CuGa3As2Te2 [P-4m2], (110) plane strained biaxially by -0.5% / PET-OMat-S+D3(BJ) (machine-learned potential) / lowest q = 0 optical phonon frequency ν_opt (minus sign if imaginary) 46.74 cm⁻¹
TaW7 [P4/mmm] / DFT (PBEsol) / mean atomic volume 16 A^3/atom